Computed values

Calculations on a Ga atom (bonded to 5 O at 1.85 to 2.04 Å) in amorphous InGaZnO4 quenched at 3 K/ps (defect-free, melt-quenched sample 5) with HSE06 on r2SCAN geometries (remark: such values missed their lab check; a learned potential made the glass) yield a quadrupole coupling C_Q of ⁷¹Ga of 11.1 MHz.